Task: estimate the r²SCAN+U+rVV10 result for Mo3SCl7 (space group Cm, monoclinic).
Answer: formation energy -1.20 eV per atom

Task: estimate the r²SCAN+U result for V4O9 (space group Cmmm).
Answer: formation energy -2.30 eV per atom

Task: estimate the DFT (r2SCAN) result for NbTi4La3Ba3O18 (space group R3m, rhombohedral).
Answer: formation energy -3.45 eV per atom

Q: What does DFT (r2SCAN) give for Pt7Y3Ge2 (space group Cmmm, orthorhombic)?
A: The formation energy is -1.10 eV per atom.

Task: estimate the DFT (r2SCAN) result for MoVTi (space group P3m1, trigonal).
Answer: formation energy -0.07 eV per atom

Task: estimate the DFT (r2SCAN) result for CrMn2Na3Se6 (space group C2/m, monoclinic).
Answer: formation energy -1.03 eV per atom

Q: What does DFT (r2SCAN) give for Ac2Be2SiO7 (space group P-421m)?
A: The formation energy is -3.36 eV per atom.

Q: What does DFT (r2SCAN) give for CaBi2F11 (space group Ibam)?
A: The formation energy is -2.51 eV per atom.

Task: estimate the DFT (r2SCAN) result for Li8RhO6 (space group R-3).
Answer: formation energy -1.81 eV per atom

Task: estimate the DFT (r2SCAN) result for CdAg3Na3Cl8 (space group R-3m, rhombohedral).
Answer: formation energy -1.37 eV per atom

Q: What does r²SCAN+U give for MgV2(PO4)2(OH)2 (space group P-1)?
A: The formation energy is -2.43 eV per atom.

Task: estimate the DFT (r2SCAN) result for ZrSc2Ba3O9 (space group P-3m1, trigonal).
Answer: formation energy -3.23 eV per atom

Q: What does r²SCAN+rVV10 give for CaSrCs2Cl6 (space group Fm-3m, cubic)?
A: The formation energy is -2.69 eV per atom.

Q: What does DFT (r2SCAN) give for Ag3MgBa2 (space group Fmmm, orthorhombic)?
A: The formation energy is -0.20 eV per atom.

Q: What does DFT (r2SCAN) give for AcZnAl3 (space group I4mm)?
A: The formation energy is -0.42 eV per atom.

Task: estimate the DFT (r2SCAN) result for Sr2MgZn3Sn4 (space group P-4m2).
Answer: formation energy -0.43 eV per atom

Q: What does DFT (r2SCAN) give for GaIrTa (space group P-62m, hexagonal)?
A: The formation energy is -0.61 eV per atom.

Task: estimate the DFT (r2SCAN) result for Ga2Co3Nb2 (space group R3m, rhombohedral).
Answer: formation energy -0.29 eV per atom

Q: What does DFT (r2SCAN) give for GaPtLa (space group P6_3/mmc, hexagonal)?
A: The formation energy is -1.10 eV per atom.

Q: What does DFT (r2SCAN) give for RbInP2O7 (rubidium indium pyrophosphate) (space group P2_1/c, monoclinic)?
A: The formation energy is -2.39 eV per atom.

Task: estimate the DFT (r2SCAN) result for PtCo4Ti5 (space group P4/mmm, tetragonal).
Answer: formation energy -0.50 eV per atom

Task: estimate the DFT (r2SCAN) result for Fe4ZrY (space group F-43m, cubic).
Answer: formation energy -0.08 eV per atom

Task: estimate the DFT (r2SCAN) result for Fe6LuGe6 (space group P6/mmm, hexagonal).
Answer: formation energy -0.21 eV per atom

Q: What does r²SCAN+U give for IrCu2Na3O6 (space group C2/m, monoclinic)?
A: The formation energy is -1.27 eV per atom.

Q: What does r²SCAN+rVV10 give for C7H8ClNO (space group P2_1/c, monoclinic)?
A: The formation energy is -0.23 eV per atom.

Q: What does DFT (r2SCAN) give for Ni4TiHf2As4 (space group Pm, monoclinic)?
A: The formation energy is -0.76 eV per atom.

Task: estimate the r²SCAN+rVV10 result for Rb5AgO5C (space group Pmm2, orthorhombic).
Answer: formation energy -1.44 eV per atom

Q: What does r²SCAN+U+rVV10 give for FrFe2Cl8 (space group C2/m)?
A: The formation energy is -1.11 eV per atom.

Q: What does r²SCAN+rVV10 give for Ba2SnSbP (space group P21/m)?
A: The formation energy is -0.99 eV per atom.

Q: What does DFT (r2SCAN) give for Ga2CuAc3O9 (space group P-3m1, trigonal)?
A: The formation energy is -2.71 eV per atom.

Q: What does r²SCAN+rVV10 give for C11H12O3 (space group P2_1, monoclinic)?
A: The formation energy is -0.24 eV per atom.

Q: What does r²SCAN+rVV10 give for Rb3SmBi2Te6 (space group C2/m)?
A: The formation energy is -1.04 eV per atom.